## triclinic SiO2 (No. 1)
BKS (force field) results
ΔE (vs. C2 phase): 0.00 meV atom⁻¹